Computed values

Zr2Zn3 (Fdd2)
functional: r2SCAN
zirconium electric field gradient (V_zz): 1.56 ×10²¹ V/m²
quadrupole asymmetry parameter for zirconium: 0.41
magnitude of e²qQ/h at the Zr site: 6.63 MHz
highest Zr NQR frequency: 1.93 MHz

LaHP2O7·3H2O (Aea2)
functional: r2SCAN+rVV10
lanthanum electric field gradient (V_zz): 6.55 ×10²¹ V/m²
quadrupole asymmetry parameter for lanthanum: 0.37
magnitude of e²qQ/h at the La site: 32.6 MHz
highest La NQR frequency: 6.89 MHz